ScCuSrS₃ (space group Cmcm, orthorhombic), Dy_Sr defect, at the allowed chemical potentials that minimize its formation energy
functional: r2SCAN with HSE06 band edges
formation energy with Fermi level in mid gap: 0.54 eV

MgBe2S3 (space group Cc)
functional: r2SCAN
energy above hull: 66 meV/atom
cohesive energy: 4.34 eV/atom
density: 2.27 g/cm³

Si2N2O (space group Cmc21), C on N's site
functional: HSE06
net spin moment (charge +1): 0 μB
net spin moment (charge 0): 1 μB
net spin moment (charge -1): 0 μB

ThSrBr₆ (space group Pmma, orthorhombic), V_Sr defect, at the allowed chemical potentials that minimize its formation energy
functional: r2SCAN+rVV10 with HSE06 band edges
formation energy with Fermi level in mid gap: 1.43 eV

hexagonal La₂O₃, N_O-Zr_La pair
functional: PBE0
remark: the host may rearrange around N_O–Zr_La(+6); N_O–Zr_La(+6) may not be converged; the host may rearrange around N_O–Zr_La(+5); N_O–Zr_La(+5) may not be converged
transition level above valence band (+6/+5): 1.49 eV

Cd₂HgSe₃ (space group Cc, monoclinic), Li_Hg defect, at the allowed chemical potentials that minimize its formation energy
functional: r2SCAN+rVV10 with HSE06 band edges
formation energy with Fermi level at valence band top (charge +1): 1.27 eV
formation energy with Fermi level at valence band top (charge 0): 0.84 eV
formation energy with Fermi level at valence band top (charge -1): 0.88 eV

C6H8CdCl2N2 (space group P21/m), neutral N vacancy, N-rich
functional: r2SCAN+rVV10
unrelaxed formation energy: 7.21 eV
change of net moment: 1 μB

Zn2SnSiP4 (space group I-4), (110) surface, ending in ZnSnP2 over P and, on the other side, ending in P over ZnSi
functional: r2SCAN
mean surface energy: 0.89 J/m²
empty surface states below conduction bottom: 0.61 eV
mean tensile surface stress averaged over directions: 0.6 N/m